First-principles data

MACE-MPA-0 (machine-learned potential) run on Ba₂ZrGeO₆ (space group Amm2, No. 38) finished: lowest q = 0 optical phonon frequency ν_opt (minus sign if imaginary) = 85.92 cm^-1
GGA-PBE run on ordered RuGe₀.₅Si₀.₅ (space group P2₁, No. 4), uniaxial strain ∥ [010]: -2.25% finished: atomic volume = 13.9 Å³/atom
r²SCAN run on VW₂TaO₈ (space group Cmm2, No. 35) finished: ρ_calc = 9.161 g/cm^3, mean nearest-neighbor separation = 1.956 Å, a = 6.805 Å, b lattice parameter = 6.838 Å, lattice constant c = 5.668 Å, average distance from the W site to its 6 nearest neighbors = 1.998 Å
PW91 run on SrSc₂HfO₆ (space group P4/mmm, No. 123) finished: calculated band gap = 1.67 eV
AM05 run on ZrNbNi₂ (space group Pm, No. 6) finished: density of states within about 0.2 eV of the Fermi energy = 1.086 states/eV per atom, ⟨vF⟩ = 1.901 10⁵ m/s
EAM (force field) run on Mg₇Zr (space group Fm3̄m, No. 225) finished: Voigt–Reuss–Hill shear modulus = 22.81 GPa, E_Hill = 59.76 GPa, stiffness matrix element C11 = 67.41 GPa, stiffness matrix element C12 = 45.00 GPa, stiffness matrix element C44 = 36.56 GPa, Poisson's ratio νH in the Hill approximation = 0.310
LDA run on ordered In₀.₅Ga₀.₅N (space group P6̄m2, No. 187) finished: density of states within about 0.2 eV of the Fermi energy = 0.033 states/eV per atom
GGA-PBEsol run on NaLiNb₂O₆ (space group R3, No. 146), 8 GPa finished: ε(0) = 39.3